{"compound": "CoThSi₃ (110)", "space_group": "I4mm", "system": "treated as non-magnetic", "method": "r2SCAN", "surface energy [J/m2]": 1.53}